crystal; space group; case; theory; remark; result
gaseous C6F12O; -; name: perfluoro(2-methyl-3-pentanone); binary-encounter-Bethe (BEB) theory on Hartree-Fock orbitals with an ωB97M-V threshold; not checked against measurements; incident electron energy at maximum ionization cross section 126 eV
the first transition state in the aqueous oxidation of the Si-Si bond of SiH2(OH)-Si(SiH3)2GeH3 (a cluster model of SiGe) by peracetic acid; -; "3 further explicit waters, etchant at 1 mol/L, multistep oxidation; at this point: Si-O forms and H transfer"; ωB97M-V/SMD//B3LYP-D4; -; "Si(central)–Si(leaving) Wiberg index 0.88; intrinsic atomic orbital (IAO) charge on the Si center 0.95 e; q_IAO(leaving Si) -0.20 e; Wiberg bond index (WBI) for the incipient Si–O bond 0.41"
Hf; P63/mmc; interstitial He at the I2 stacking fault on (0001); r²SCAN; -; "d_NN(He), lowest-energy fault site 2.144 Å; nearest-neighbor distance of He far from the fault 1.998 Å; relaxation volume far from the fault 7.1 Å3"
amorphous SiO2 with 4.1 OH/nm²; -; "reaction [C11H19O2]* + Mo(CO)6 → [C11H19O2]Mo(CO)5* + CO at a full inhibitor layer of 2,2,6,6-tetramethyl-3,5-heptanedione (enol) (bound by Hthd + OH* → C11H19O2* + H2O; 1.4 per nm²), less one molecule per cell,, 1.45 nm² surface unit cell"; rev-vdW-DF2//r²SCAN+rVV10; "not checked against measurements; from a constrained structure, not a true saddle; one patch of a glass that a learned potential made; the slab has a lower form"; "E_TS relative to the separated reactants 2.06 eV; activation barrier relative to the adsorbed state 2.76 eV"
CH3CN* → CH2CN* + H* on Cu(111); -; -; harmonic transition-state theory on r²SCAN+rVV10//rev-vdW-DF2; the same calculation in rev-vdW-DF2 missed its lab check on barriers; "log10 of the forward rate coefficient in s⁻¹ at 200 °C 1.2; log10 of the forward rate coefficient in s⁻¹ at 300 °C 3.2; log10 of the forward rate coefficient in s⁻¹ at 400 °C 4.5; log10 of the backward rate constant in site⁻¹ s⁻¹ at 300 °C and unit coverages 6.0; common logarithm of the reaction probability per molecule striking the surface from the gas at 300 °C -6.6"
gas-phase dissociative electron attachment e⁻ + Sr(C5Me5)2 → Sr(C5Me5)⁻ + C5Me5; -; -; ωB97M-V//ωB97X-D3(BJ); not checked against measurements; thermochemical reaction threshold ΔE(0 K) 2.63 eV
interstitial H near the interface of amorphous HfO2 on amorphous InGa3Zn2O8; -; 0.6 Å into the amorphous InGa3Zn2O8 from interface 2, bonded to 1 O at charge +1, bonded to 1 Ga + 1 Hf at charge -1, Fermi level at the VBM of amorphous InGa3Zn2O8, against H2 molecules; r²SCAN; "one site in one model; not checked against measurements"; "ΔH_f (q = +1) -2.07 eV; ΔH_f (q = 0) 2.23 eV; ΔH_f (q = -1) 2.60 eV"
iridium; #225; substitutional Os on the Ir site at the 1/2⟨110⟩ 60° dislocation, dislocation with b = 1/2⟨110⟩ lying along ⟨110⟩ in the (111) slip plane, defect–image distance 8.1 Å along the line; PBEsol; the same calculation in r2SCAN missed its lab check in other metals; segregation energy to the dislocation, sign chosen so that positive means attraction 0.03 eV
polar Pca2₁ phase of HfO2 with 6.25 cat.% Gd and compensating vacancies on 1.56% of O sites; -; Hf30Gd2O63 SQS (one configuration), (001) film, in-plane strain 0% biaxial, single domain, long axis labelled 1, polarization axis labelled 3 with its sense taken from the fluorite parent; r²SCAN; not checked against measurements; "piezoelectric coefficient e33 -1.28 C/m2; piezoelectric coefficient e31 -1.67 C/m2; piezoelectric coefficient e32 -1.43 C/m2; piezoelectric coefficient e15 -0.28 C/m2; piezoelectric coefficient e24 0.59 C/m2"
H-covered TiN(100) surface with N/Ti termination (atomic H adlayer); -; 1.07 nm² surface supercell; rev-vdW-DF2; not checked against measurements; "E_form per adsorbate (mean, 0.9 nm⁻², H2(g) reference) 0.25 eV; E_form per adsorbate (mean, 3.7 nm⁻², H2(g) reference) 0.31 eV; E_form per adsorbate (mean, 5.6 nm⁻², H2(g) reference) 0.33 eV; E_form per adsorbate (mean, 9.3 nm⁻², H2(g) reference) 0.36 eV; E_form per adsorbate (mean, 11.2 nm⁻², H2(g) reference) 0.39 eV"
boron-doped wurtzite AlN (8.33% of cation sites) with dopants filling consecutive basal planes in turn; -; homogeneous ferroelectric switching via the layered hexagonal (h-BN-like) state, Al44B4N48 supercell, zero external stress; LDA; not checked against measurements; "polarisation switching barrier 256.8 meV per formula unit; energy offset of the reversed-polarization state from the starting state, without dopant migration -0.1 meV per formula unit"
amorphous InGaZnO4 of low density (4.75 g/cm³); -; Zn atom (bonded to 4 O at 1.89 to 1.96 Å), defect-free, quenched sample 8; HSE06 on r²SCAN geometries; "such values missed their lab check; a learned potential made the glass"; ⁶⁷Zn NMR quadrupolar coupling parameter C_Q 14.4 MHz
Mo(110) with 8.0 O per nm² on its terrace; -; etch step *MoO + *O → MoO2(g) (the Mo is an adatom, and takes O from the terrace), 1.12 nm² cell; r²SCAN+rVV10; "not checked against measurements; the initial surface has a lower form; the open-shell product is less sure"; ΔE_rxn (to separated products) 4.97 eV
Be dopant on the Al sublattice at the (10-10)-plane 180° domain wall in wurtzite AlN; -; zigzag inversion domain boundary (IDB*), charge state q = -1, one defect per 185 Å² of wall, planar wall motion; r²SCAN+rVV10; not checked against measurements; E_b of the pristine domain wall (same wall area) 6.034 eV
HZO; #65; point defect Ge_Hf, under the most favourable growth conditions for the dopant, Δμ_Ge = -3.38 eV and Δμ_Hf = -9.21 eV relative to the elemental phases; r²SCAN with HSE06 band edges + a polaron self-interaction correction; "the host itself is unstable; the chemical potentials are unsure; not checked against measurements"; formation energy E_f of the defect with charge +1 for a Fermi level at the top of the valence band 0.26 eV
amorphous Ga2O3; -; "Ga atom (bonded to 4 O; to 5 O without the defect; 3.17 Å from the defect) at an O vacancy (charge +2; the missing O was bonded to 3 Ga; nearest metals Ga at 2.1 Å, Ga at 2.4 Å, Ga at 3.0 Å, Ga at 3.2 Å and Ga at 3.5 Å)"; r²SCAN; "such values missed their lab check; a learned potential made the glass; the structure isn't a minimum in HSE06; includes a lasting rearrangement of the glass"; "nuclear quadrupole coupling constant C_Q of ⁷¹Ga -12.5 MHz; EFG asymmetry parameter η 0.64"